Computed values

formula; space group; functional; remark; conduction-band effective mass [mₑ]
LiLu2NbO6; R3; GGA-PBEsol; doubtful; 2.67
ordered Hg₀.₂Zn₀.₈Te₀.₈S₀.₂; I4̄; r²SCAN; -; 0.10
ordered CdSn₀.₅Si₀.₅As₂; I4̄; r²SCAN; -; 0.04
Tl₃SbSe₃; R3m; LDA; -; 0.23
ordered InP₀.₅As₀.₂₅Sb₀.₂₅; P4̄2m; TASK; -; 0.06
lutetium tungsten nitride (LuWN₃); P2₁/m; GGA-PBEsol; -; 0.43
Ba₂PbSiSe₆; C2; GGA-PBEsol; doubtful: the gap is so narrow that the bands may be inverted; 0.18
Zr-Pd-Bi compound Zr₃Pd₄Bi₄; I4̄2m; r²SCAN; -; 0.27